Q: What does HSE06+D3(BJ) give for Cl on S's site near the interface of amorphous HfO2 on monolayer MoS2 (z = 1.3 Å into the MoS$_2$ monolayer, with z = 0 at interface 1) (remark: one site in one model; a metastable level; includes a wider rearrangement of the stack; this method missed its lab check)?
A: The Fermi level at the 0/-1 charge-state crossover, relative to the monolayer MoS$_2$ VBM is 2.02 eV.